Calculated properties

According to DFT (r2SCAN), a Ti substitutional on Mo (site 3 of 4) in Mo13Nb3 in Pm-3m, no. 221 (substitution level 1/26) has a lattice constant a of 6.352 Å, an average distance from the dopant site to its 8 nearest neighbors of 2.764 Å and a ΔV_atom/V_atom of 0.139 %.

According to DFT (r2SCAN), a Rb substitutional on Fr (next to 3 Cl and 3 H) in Fr3HCl2 in P-3m1, no. 164 (substitution level 1/12) has a lattice constant a of 4.883 Å, a lattice constant c of 12.08 Å, an average distance from the dopant site to its 6 nearest neighbors of 3.317 Å and a ΔV_atom/V_atom of -1.414 %.